First-principles data

| Compound | Space group | Theory | Remark | E_mix (ref. WMoO6 and WCrO6, both Pmm2) [meV atom⁻¹] |
|---|---|---|---|---|
| CrMoO12W2 | No. 38 | LDA+U | doubtful: the cell and its end members may not have kept one structure | 10.34 |